First-principles data

Q: What does r2SCAN on r2SCAN+rVV10 geometries give for a surface Ni atom (bonded to 6 Al and 4 Ni, and to C of the adsorbate; level with the adsorbate-free surface's top heavy atom) beside reacted CF3 (split into CF2 (on Ni) and F (on Al)) on bare NiAl(110) (coverage 1.08 per nm²) (remark: other products may be lower)?
A: The ground-state QTAIM charge of Ni is -1.26 e and the Q_Bader of Ni (final state, incl. core-hole charge) is -0.59 e.